Simulation summary

Formula  Symmetry  Case  Method  Mean density of states in a window of roughly ±0.2 eV centred on E$_{F}$ [states/eV per atom]
NiRu  P4/mmm  (110)-oriented surface, film 10.9 angstroms in thickness  DFT-PBE  1.487